First-principles data

An O atom (of a hydroxyl; neighbours Zn at 1.99 Å (which has 4 O), In at 2.17 Å (5 O), In at 2.59 Å (6 O); H at 1.010 Å; 1.01 Å from the defect) at interstitial H (charge +1; as a hydroxyl; nearest metals Zn at 2.4 Å, In at 2.6 Å, In at 2.7 Å, Zn at 2.8 Å and Ga at 2.9 Å) in amorphous In-Ga-Zn oxide (In:Ga:Zn = 2:2:1) (1 eV broadening, energy scale calibrated to ZnO's measured peak) was studied in r²SCAN with a full core hole (remark: such values missed their lab check; a learned potential made the glass), where its leading-edge position of the O K-edge XAS at σ_abs = 0.25 Mb equals 532.72 eV, its normalized first moment of the O K-edge XAS spectrum over 528–548 eV equals 539.44 eV, its energy position of peak 1 of 3 in the O K-edge X-ray absorption near-edge structure equals 534.3 eV, its absorption peak position E_peak at the O K edge (peak 2 of 3) equals 539.4 eV and its hν at O K-edge XAS peak 3 of 3 equals 543.8 eV.

Ni in place of one Rh atom 2.3 Å below the Al/Rh-terminated RhAl(110) surface was studied in r²SCAN+rVV10 on rescaled rev-vdW-DF2 geometries (remark: the same calculation in rev-vdW-DF2 missed its lab check on pure metals), where its substitution energy relative to bulk Rh and ferromagnetic bulk Ni equals 1.03 eV and its E_seg (vs. equivalent site 4.3 Å deep, negative when this site is preferred) equals -0.21 eV.

Within DLPNO-CCSD(T)/CBS//B3LYP-D4 plus ωB97M-V/SMD solvation with no outer waters, the formation of [ZnF(H2O)5]⁺ from [Zn(H2O)6]²⁺ and F⁻ in water with loss of H2O (remark: the same calculation in ωB97M-V/SMD missed its lab check; the method's mean absolute error on like measurements is 9.5 log units) is found to have a log₁₀ K_bind (25 °C) of 14.8.

the first transition state in the aqueous cleavage of the Si-H bond of Si(SiH3)F2-H (a cluster model of silicon) by HF2⁻ (3 further explicit waters, etchant at 1 mol/L, associative path; at this point: Si-F forms) was studied in ωB97M-V/SMD//B3LYP-D4, where its Wiberg index of the scissile Si–H bond to the leaving group equals 0.88, its IAO partial charge of the central Si equals 1.32 e, its IAO-derived partial atomic charge on the H being displaced equals -0.19 e and its Wiberg bond index of the forming Si–F bond equals 0.17.

The S–vacancy pair (S(Si)–V(Si)) in elemental silicon-I (net magnetization 1 μB (q = +1), 0 μB (q = 0)) was studied in r2SCAN (remark: the spin is unsure; a lower electronic state was found; the carrier changes its orbital on the way; from an extrapolated curve; such barriers missed their lab check, and real ones can be far lower), where its classical barrier for electron capture at charge state +1 (configuration-coordinate diagram) equals 0.05 eV and its classical barrier for hole capture at charge state 0 (configuration-coordinate diagram) equals 0.08 eV.

Within r²SCAN+rVV10, Si dangling bond back-bonded to two Si and one O near the interface of the Hf0.5Zr0.5O2/SiO2/Si(001) stack (0.5 Å into the Si from interface 4, the lower (001) face of Si against SiO2, total charge 0, reaction: Si• + H2 → Si-H + H) (remark: one path at one site in one model; the released atom ends up bonded, not free; the same calculation in HSE06 missed its lab check) is found to have an initial-state energy, EIS, with the lone neutral dangling bond and H2 in the gas phase as the energy zero of -0.27 eV, an apparent activation energy relative to the separated neutral dangling bond and gas-phase H2 of 0.80 eV, a FS energy referenced to the separated reactants, neutral dangling bond and gas-phase H2 of -0.61 eV and a ΔE(∞), reactants and products each at infinite separation of 0.99 eV.

Within r²SCAN+rVV10, the reaction SnH3* + H* → SnH2* + H2(g) (elimination from an adsorbed fragment; the group's H leaves with the other site's H) at the two atoms of one dimer (Ge-SnH3 and Ge-H) on otherwise H-covered Si(001)-2×1 (2.36 nm² cell) (remark: not checked against measurements; the path's product lies well above the lowest) is found to have a reverse activation energy relative to the adsorbed products of 0.05 eV and a maximum rise in energy from any state to a later one on the full reaction and desorption profile of 1.77 eV.

Within optB88-vdW//rev-vdW-DF2, the reaction Ru(Me-amd)2(CO)2(g) + 10 H2O(g) → Ru(s) + 6 CO2(g) + 4 HCN(g) + 17 H2(g) (Me-amd: N,N'-dimethylacetamidinate) (remark: this method missed its lab check, putting depositions too far uphill) is found to have an electronic energy change of the reaction, ΔE of 10.94 eV, a reaction free energy at 200 °C with each gas at 1 bar of -1.71 eV, a reaction free energy at 300 °C with each gas at 1 bar of -3.62 eV and a reaction free energy at 400 °C with each gas at 1 bar of -5.57 eV.

Within PBEsol on rescaled r²SCAN geometries, the Mn_Al-O_i pair in Al (aluminium) [Fm-3m] (supercell: 108 sites, separation: 2.06 Å, shared host neighbors: none, Al neighbors of O: 3) (remark: not checked against measurements; takes r2SCAN's k-mesh correction, which is too large for this functional) is found to have a pair binding energy (positive when binding is favorable) of -0.391 eV.

a free-standing (100) film of 16 cation layers cut from tetragonal (P42/nmc) HfO2 (indexed on a 3.6 × 3.6 × 5.2 Å cell, bare) was studied in one-shot HSE06 on r²SCAN+rVV10 orbitals and geometries (remark: not checked against measurements; the k-mesh can miss a band edge), where its electron affinity from the bulk CBM, averaged over both surfaces equals 0.56 eV.

the gas-phase dissociation TaF5(OMe2)⁻ → TaF5⁻ + Me2O was studied in ωB97M-V//ωB97X-D3(BJ) (remark: not checked against measurements), where its 0 K dissociation energy equals 0.46 eV.

Within harmonic transition-state theory on optB88-vdW//rev-vdW-DF2, the reaction Mo((CH3)3CN)2Cl2* + Si* → Mo((CH3)3CN)2Cl* + SiCl* on Mo(110) (remark: the same calculation in rev-vdW-DF2 missed its lab check on barriers) is found to have a common logarithm of the rate constant of the forward reaction in s⁻¹ per site, at 200 °C and unit coverages of 0.1, a common logarithm of the rate constant of the forward reaction in s⁻¹ per site, at 300 °C and unit coverages of 2.2, a common logarithm of the rate constant of the forward reaction in s⁻¹ per site, at 400 °C and unit coverages of 3.7 and a log₁₀(k_−1/s⁻¹), reverse step, per site with θ = 1 for each reacting adsorbate, T = 300 °C of 7.9.

a single Ti adatom on α-cristobalite SiO2(101) with 4.9 F per nm² (unreacted with the surface) was studied in HSE06+D3(BJ)//r²SCAN+rVV10 (remark: the same calculation in r2SCAN+rVV10 missed its lab check; rests on an intact structure that is metastable against reacting with the surface), where its energy gain on adsorption of an isolated atom, E(slab) + E(free atom) − E(adatom/slab) equals 0.37 eV.

Within RPBE//rev-vdW-DF2, HCHO/t-MoSi2(112) (Si-terminated) (remark: the same calculation in rev-vdW-DF2 missed its lab check) is found to have an adsorption energy E_ads (negative = bound) of -1.19 eV and a ΔEf (vs. CH4(g), H2O(g), H2(g)) of 1.18 eV.

Within r²SCAN + SOC + Boltzmann transport, B2 Co2 Y1 [I4/mmm] (remark: the same calculation in r2SCAN missed its lab check) is found to have a λa at 295 K, electron mean free path from (ρλ)_a/ρph,a of 12.5 nm, an electron mean free path in the c direction at 295 K, as the ρλ product over the electron-phonon resistivity of 10.7 nm, a current-weighted average electronic mean free path in the a direction at 295 K of 12.9 nm and a λe along c (current-weighted, T = 295 K) of 11.5 nm.

A surface O atom (bonded to H and 2 Al, and to Si of the adsorbate; donating 2 H bonds to O; 0.1 Å above the adsorbate-free surface's top heavy atom) beside intact adsorbed SiF2 on hydroxylated α-Al2O3(0001), with 15.3 bridging OH per nm² (coverage 0.73 per nm²) was studied in r²SCAN ΔSCF on r²SCAN+rVV10 geometries (remark: its lab check passed, but had no case like this), where its O 1s BE (vs. E_vac of the adsorbate-free surface, one-point calibration to experiment) equals 536.73 eV, its XPS chemical shift of O 1s from the substrate component equals 2.49 eV, its O 1s CLS in the initial-state approximation, relative to the substrate peak equals 2.09 eV and its final-state (screening) contribution to the O 1s binding energy shift from the substrate line equals 0.40 eV.

In-substituted wurtzite Al0.83Sc0.17N (8.33% cation-site substitution) (zero stress, single Al36Sc8In4N48 SQS, homogeneous polarization switching via the nonpolar h-BN-like phase) was studied in PBEsol (remark: the same calculation in r2SCAN+rVV10 missed its lab check; real films switch at far lower fields), where its forward-switching intrinsic Ec, from the steepest gradient of the energy–polarization path equals 20.0 MV/cm and its backward intrinsic coercive field (maximum-slope estimate from the switching path) equals 19.5 MV/cm.

Within r²SCAN-D4//ωB97X-D3(BJ), the MoBr2(CO) + CO dissociation channel of the isolated MoBr2(CO)2 molecule (remark: not checked against measurements) is found to have a ΔE_diss(0 K) of 2.15 eV.

An O atom (bonded to 3 In; 2.70 Å from the defect) at interstitial H (charge -1; as H on metal; nearest metals In at 1.7 Å, In at 2.1 Å, Zn at 2.5 Å, In at 3.2 Å and In at 3.4 Å) in amorphous In-Ga-Zn-O (In:Ga:Zn = 2:1:1) was studied in r2SCAN (remark: not checked against measurements; a learned potential made the glass; usually not the lowest form at this charge; includes a lasting rearrangement of the glass; without the cell's charged background, about 0.2 eV higher per unit of positive charge; with the core hole its sign may differ), where its O 1s binding energy shift in the initial-state approximation, relative to the O mean in the pristine film equals -0.46 eV and its initial-state contribution to the O 1s binding energy shift, referenced to the same atom with no defect present equals -0.10 eV.

Within r²SCAN+rVV10, the polar Pca2₁ phase of HfO2 with 3.12 cat.% Ca and compensating vacancies on 1.56% of O sites (coherent with the (111) plane of the polar phase at -1% biaxial strain, in its own most stable orientation, one SQS supercell (Hf31CaO63)) (remark: not checked against measurements) is found to have a min(apc, bpc, cpc) of 5.005 Å, a middle pseudocubic lattice parameter of 5.047 Å and a length of the longest pseudocubic cell edge of 5.212 Å.

oxygen atom occupying an interstitial hole at the Σ3 (111)[1-10] symmetric tilt CSL boundary in CsCl-structure IrAl (lowest-energy site, one solute atom per 0.62 nm²) was studied in r2SCAN, where its distance from the O solute to the nearest Al atom equals 1.85 Å, its distance from the O solute to the nearest Ir atom equals 2.08 Å, its Bader partial charge of the O impurity atom equals -1.41 e and its Voronoi volume VV of solute O equals 11.3 Å^3.

Within RPBE + dilute-defect thermodynamics, antisite Sc on the Al sublattice (Sc(Al)) in Al3Sc (scandium trialuminide) [Pm-3m] (remark: not checked against measurements) is found to have an effective formation energy at 300 °C in the stoichiometric crystal of 1.52 eV, an E_f^eff (300 °C, 0.2 at.% excess Al) of 2.99 eV and an E_f^eff (300 °C, 0.2 at.% excess Sc) of 0.00 eV.

Within r²SCAN+rVV10, the reaction Si-O + H2O → Si-OH + H-O of one molecule with one Si-O bond in Si4O5N2 in the amorphous state (attack at the Si of one SiO2N2 unit, 1.65 Å bond picked for low saddle-point energy, leaving O shared by 2 Si with a bridging angle of 91°) (remark: a learned potential made the glass) is found to have a ZPE correction to the energy of the unreacted molecule next to the bond (relative to the free gas and bare glass) of 0.13 eV and a ZPE(products) − ZPE(free reactant molecule) − ZPE(empty glass) of 0.12 eV.

Within LDA on r²SCAN+rVV10 geometries, a cubic ZrO2 (111) slab model (space group P-43m, 5 cation layers, no substrate) (2 × (O → 2 F) per face per cell, cell area 45 Å²) (remark: not checked against measurements; the film left that phase as it relaxed, and what it became depends on the search; the bare film was held to its symmetry) is found to have a reaction energy relative to the bare film per O replaced by 2 F, consuming HF and releasing H2O (negative if favorable) of -2.207 eV.

the formation of W((CH3)3CN)* and O* from WO((CH3)3CN)* on the (110) surface of tungsten was studied in harmonic transition-state theory on optB88-vdW//rev-vdW-DF2 (remark: the same calculation in rev-vdW-DF2 missed its lab check on barriers; a bond is so stretched that an adsorbate may be little more than its pieces; a ligand is bound by another atom than usual; the saddle has no imaginary mode on a rigid slab; the barrier may be too low, as DFT didn't follow the whole path), where its log₁₀(k_−1/s⁻¹), reverse step, per site with θ = 1 for each reacting adsorbate, T = 300 °C equals 1.2.

An In monovacancy (V(In)) in InGaZnO4 (indium gallium zinc oxide) [P2/m] (Ga and Zn ordered in rows, charge -1, spin 1, on the In site with 6 O at a mean 2.19 Å, about C2h symmetry, nucleus: Ga with 5 O at 1.87 to 2.17 Å, 4.8 Å from the atom with the most spin, mean of 4 alike) was studied in DD-PBE0 on HSE06 geometries (remark: this charge is never the stable one; the isotropic part lacks core polarization), where its isotropic hf interaction constant a of ⁶⁹Ga equals -1.47 MHz and its b(⁶⁹Ga) (axial hf term, A∥ = a + 2b) equals 0.11 MHz.

Experimentally, SiC (4H, P63mc) has a defect level below the conduction band of 410 meV, or 0.41 eV (for S, donor, cubic site (assignment uncertain), Hall effect). C-site S (S(C)) in 4H-carborundum (at a hexagonal (h) C lattice site, total spin moment 1 μB in the +1 charge state and 0 μB in the 0 charge state) was studied in r2SCAN (remark: this method missed its lab check), where its (+/0) CTL above the VBM equals 2.36 eV and its (+/0) CTL below the CBM equals 0.25 eV.

the gas-phase dissociation BHCl2⁺ → BHCl⁺ + Cl was studied in ωB97M-V//ωB97X-D3(BJ) (remark: not checked against measurements), where its 0 K dissociation energy equals 1.42 eV.

Within r2SCAN, an O atom (bonded to 1 In, 2 Ga and 1 Zn; 3.17 Å from the defect) at an O vacancy holding one H (charge +1; as H on metal; the missing O was bonded to 3 Ga; nearest metals Ga at 1.9 Å, Ga at 2.3 Å, Ga at 2.3 Å, Zn at 2.5 Å and Ga at 3.4 Å) in amorphous In-Ga-Zn oxide (In:Ga:Zn = 1:2:1) (remark: such values missed their lab check; a learned potential made the glass) is found to have a ¹⁷O QCC (C_Q) of 1.74 MHz and an EFG asymmetry parameter η of 0.31.

Within ωB97M-V//ωB97X-D3(BJ), the gas-phase dissociation CuCp(C2H4)⁺ → CuCp⁺ + C2H4 (remark: not checked against measurements) is found to have a 0 K dissociation energy of 1.82 eV.

A Zn atom (neighbours O at 1.86, 1.86 and 1.92 Å; H at 1.68 Å; nearest metal Zn at 3.08 Å; 1.68 Å from the defect) at interstitial H (charge 0; as H on metal; nearest metals Zn at 1.7 Å, Zn at 2.8 Å, Ga at 3.2 Å, Ga at 3.3 Å and Ga at 3.4 Å) in amorphous Ga-Zn oxide (Ga:Zn = 2:1) was studied in HSE06 on r²SCAN geometries (remark: a learned potential made the glass; the isotropic part lacks core polarization; this form is never the stable one in HSE06), where its A_iso(⁶⁷Zn) equals -75.0 MHz, its ⁶⁷Zn hyperfine principal value (smallest in magnitude) equals -43.0 MHz, its intermediate-magnitude principal value of the ⁶⁷Zn hyperfine tensor equals -85.0 MHz and its principal value of A(⁶⁷Zn) with the largest magnitude equals -98.0 MHz.

Ga-site Ta (Ta(Ga)) in zinc-blende gallium(III) antimonide was studied in r²SCAN+rVV10, where its shortest Ta–Sb separation, defect charge +1 equals 2.71 Å, its displacement of Ta from the lattice site in charge state +1 equals 0.14 Å, its shortest Ta–Sb separation, defect charge 0 equals 2.71 Å and its displacement of Ta from the lattice site in charge state 0 equals 0.08 Å.